| Compound | Case | Theory | Remark | Arrhenius desorption activation energy of the intact molecule at 250 °C [eV] | log10(A_des / s⁻¹) for molecular desorption at 250 °C | Common logarithm of k_des in s⁻¹ for the molecularly adsorbed species leaving intact at 150 °C | Common logarithm of k_des in s⁻¹ for the molecularly adsorbed species leaving intact at 250 °C | Common logarithm of k_des in s⁻¹ for the molecularly adsorbed species leaving intact at 350 °C |
|---|---|---|---|---|---|---|---|---|
| clean Cu(111) | HfCl4 adsorbed on a full inhibitor layer of p-toluidine (bound by toluidine → C7H8N* + ½ H2; 4.0 per nm²), less one molecule per cell,, 1.48 nm² of surface per supercell | transition-state theory on r²SCAN+rVV10 | not checked against measurements; it binds more strongly between the inhibitors; with estimated vibrations | 0.44 | 16.5 | 11.2 | 12.3 | 12.9 |